DFT results

r2SCAN molecular dynamics gives the recoil ejection of Br from the surface of (2×1)-reconstructed Si(100) surface with one H per dimer atom, of which 6.8 per nm² are then replaced with Br (kick along the outward normal to the Br atom, which has 1 Br-Si bond to the surface and is outermost, 1.18 nm² cell at 0 K, one trajectory after a recoil of 4.862 eV) a kinetic energy of the Br along the normal (at 16.17 fs) of 3.98 eV, a kinetic energy of the Br along the normal (at 34.9 fs) of 2.75 eV, a kinetic energy of the Br along the normal (at 53.61 fs) of 1.83 eV, a kinetic energy of the Br along the normal (at 81.43 fs) of 0.97 eV and a kinetic energy of the Br along the normal (at 121.18 fs) of 0.59 eV.